Calculated properties

Compound & Case & Functional & Remark & log10 of the site-normalized backward rate constant in s⁻¹ at unit coverages, 300 °C \\
\hline
the reaction N2H4* → NH2NH* + H* on Mo(321) precovered with 2.7 CH2CHCH2 per nm² & 1.11 nm² cell & harmonic transition-state theory on r2SCAN+rVV10//rev-vdW-DF2 & the same calculation in rev-vdW-DF2 missed its lab check on clean surfaces' barriers & -0.4 \\